Computed values

| Crystal | Case | Functional | Remark | Electrostatic potential of the top vacuum region relative to the bottom one [mV] |
|---|---|---|---|---|
| a bilayer of GaSe-type Ga2SeTe (Se-Ga-Ga-Te from the bottom) on ZrSe2 midway between AbC AccA and AbC BaaB stacking | sites lettered from the bottom, anions in capitals, strained to a common lattice | rev-vdW-DF2 | not checked against measurements; rough, as the gap is nearly or fully closed | 391.3 |